Calculated properties

LiInF3 (P-1) was studied in HSE06 (remark: doubtful: it includes the strain energy of another functional's geometry), where its ΔE_f equals -2.63 eV/atom.